Formula  Space group  Case  Method  Remark  Result
fragmentation of adsorbed SiIOH into OH and SiI adspecies on Si-terminated t-MoSi2(112)  -  -  optB88-vdW//rev-vdW-DF2  the same calculation in rev-vdW-DF2 missed its lab check  reaction barrier measured from the adsorbed reactant 0.40 eV
clean GaP(110)  -  etch step CH2F2(g) → CH2F (on 1 P) + F (on 1 Ga) (CH2F2 breaking its C-F bond), 1.25 nm² cell  rev-vdW-DF2//r2SCAN+rVV10  not checked against measurements  reaction barrier with respect to the adsorbed reactant 0.84 eV; energy of the TS referenced to the separated reactants 0.54 eV; backward reaction barrier 1.73 eV; effective barrier, defined as the largest rise from any state to a later state 0.84 eV
CH3CH2OH* + F* → CH3CH2O* + HF* over Ru(0001) at an F precoverage of 11.8 per nm²  -  1.02 nm² cell  rev-vdW-DF2  this method missed its lab check on clean surfaces' barriers; an adsorbed state may be short-lived  reverse reaction barrier with respect to separately adsorbed products 1.39 eV
SnO2(110) (rutile), hydroxylated, with 4.7 terminal OH/nm² and 4.7 bridging OH/nm²  -  O atom (in C2H3O2; bonded to C; accepting an H bond from O) of the adsorbed product of the step OH* + AcOH → OAc* + H2O, coverage 0.78 per nm²  PBEsol ΔSCF on r2SCAN+rVV10 geometries  not checked against measurements; the product may have lower forms  EB(O 1s) − EB(O 1s, O bonded to C in AcOH gas) -1.24 eV
intermediate of the gas-phase ligand exchange Rh(acac)(cod) + SiCl4 → Rh(cod)Cl + SiCl3OC(CH3)(CHC(CH3)(O))  -  singlet, with both the old and the new bonds; acac: acetylacetonate, cod: 1,5-cyclooctadiene  ωB97X-D3(BJ)  -  r(Rh–O) of the scissile bond 2.13 angstrom; Mayer bond order (MBO) of the Rh–O bond cleaved during the reaction 0.27; r(Si–Cl) of the scissile bond 2.42 angstrom; Mayer bond order (MBO) of the Si–Cl bond cleaved during the reaction 0.60; Rh-Cl bond distance (bond that forms during the reaction) 2.41 angstrom; MBO(Rh–Cl) for the bond formed during the reaction 0.54
CH3CH(CH3)NH2 adsorbed on the Al-terminated NiAl(100) surface  -  -  rev-vdW-DF2  -  adsorption zero-point energy difference, adsorbed minus free state 0.06 eV; Bader charge on the adsorbate (net) -0.15 e; work function shift on adsorption at 1 adsorbate per 1.0 nm² -0.90 eV; harmonic ν_max of the adsorbate 3299 cm⁻¹
interstitial In near the interface of amorphous Al2O3 on amorphous InGaZn4O7  -  4.5 Å into the amorphous Al2O3 from interface 2, bonded to 6 O at charge +3, bonded to 1 Al + 1 O at charge +1  HSE06  one site in one model  total spin magnetic moment (q = +3) 0.00 μB; nearest-neighbor distance of the In atom, to O, charge state +3 2.099 angstrom; IAO charge of the In atom, charge state +3 1.34 e
fluorinated (111) surface of cubic bixbyite Y2O3, 3.1 F atoms/nm²  -  reaction Y* + 3 F* + CO(g) → Y vacancy + YF3(CO)(g) at a top Y atom (originally bonded to 3 O and 3 F), 1.94 nm² cell  ωB97M-V//r2SCAN+rVV10  not checked against measurements  overall reaction energy per atom removed 8.52 eV
hexagonal lanthanum oxide  P-3m1  Si_{La}-H_{i} complex, charge 0, Cs symmetry, local vibrational mode: the 4th highest of 7  r²SCAN  its lab check passed, but had no case like this  harmonic vibrational frequency shift on substituting ³⁰Si for the defect's ²⁸Si -13.9 cm⁻¹
otherwise clean Ge(001)-2×1  -  reaction SbH2* → SbH* + H* (decomposition of an adsorbed fragment; the group's H moves to a surface Ge atom that is bonded to its site, and its Sb atom bonds to a surface Ge atom that is bonded to its site) at neighbouring atoms of two dimers in one row (Ge-SbH2 and Ge-H), 2.56 nm² cell  r2SCAN+rVV10  a state with two lone dangling bonds may have a lower, spin-polarized form  new H-Ge bond length in the product 1.55 angstrom; new Sb-Ge bond length in the product 2.68 angstrom
bare wurtzite ZnO(10-10)  -  surface O atom (bonded to H and 3 Zn; level with the adsorbate-free surface's top heavy atom) beside reacted hexafluoroacetylacetone (enol) (split into C5HF6O2 (on Zn) and H (on O)), coverage 0.75 per nm²  r2SCAN on r2SCAN+rVV10 geometries  other products may be lower  ground-state partial charge on O from Bader analysis -1.28 e; O Bader charge (core-hole state, incl. hole charge) -0.84 e
cubic carbon  Fd-3m  Al_{C}-O_{C} complex, charge -1, Cs symmetry, atom: the defect's O, with 2 C and 1 Al as neighbours  HSE06 at r2SCAN's lattice  -  highest single-atom vibrational wavenumber with all other atoms frozen 967 cm⁻¹
the reaction HCHO* → CH2* + O* on Mo(110) precovered with 1.8 CH2CHCHCH2 per nm²  -  1.12 nm² cell  harmonic transition-state theory on RPBE//rev-vdW-DF2  the layer has a lower arrangement that the search missed; any barrier to entering the layer is left out  log10(sr) at 300 °C, with sr the reactive sticking coefficient without blocking by the layer 0.0
[Ge(C4H4O5)(OH)3]⁻(aq)  -  trigonal bipyramidal, singlet, ligand bound by 1 alcohol O and 1 carboxyl O, protonated at carboxyl O; ligand, in any protonation state: L-malate  ωB97M-V/SMD//B3LYP-D4 with no outer waters  -  HOMO energy -10.080 eV; energy of the lowest unoccupied molecular orbital (which may be diffuse) 0.696 eV; gas-to-solution transfer energy (continuum solvent model) -258.5 kJ/mol; dipole moment about the center of mass 7.21 D
bare monoclinic HfO2(001)  -  ordered monolayer of the thiol C6HF5S (R-SH → RS* + H*, R = pentafluorophenyl, H* on a surface anion), 3.79 molecules per nm², 2 per cell  r2SCAN+rVV10 on rev-vdW-DF2 geometries  not checked against measurements; the surface may rebuild to a lower form  energy of reaction per attached molecule starting from the unfunctionalised substrate and the gas (negative if downhill) -2.10 eV
a shorted capacitor of tetragonal (P4mm) PbZr0.5Ti0.5O3 (001) between TiC(001) electrodes  -  16 cation planes thick, ending in (Zr,Ti)O2 below and PbO above, ordered alloy, rock-salt TiC strained to fit the film, abrupt single-domain model  r2SCAN+rVV10  not checked against measurements; the electrode is strained by up to 7.7%; carriers spilled into the film in r2SCAN+rVV10, so barriers and fields reflect a pinned band edge, not the interface  ΔΦBn (mean of top and bottom interfaces, up minus down polarization) -0.34 eV; V_top for equally stable P↑ and P↓ states (first order) -0.27 V